Computed values

1. NiRaO3 (space group P6_3/mmc, no. 194): r2SCAN+U average surface energy of the equilibrium crystal shape 0.87 J m⁻², Wulff area ratio A_{hkl}/A_total for the dominant form 68 %, equilibrium crystal shape (ECS) flatness 1, elongation of the Wulff shape 2.53, equilibrium crystal shape (ECS) sphericity Ψ 0.84, E_form (5 nm NP) -1.707 eV atom⁻¹
2. Al3Pd4Ge (space group Im-3m, no. 229): r2SCAN average surface energy of the equilibrium crystal shape 0.99 J m⁻², equilibrium crystal shape (ECS) flatness 1, elongation of the Wulff shape 1, E_form (5 nm NP) -0.561 eV atom⁻¹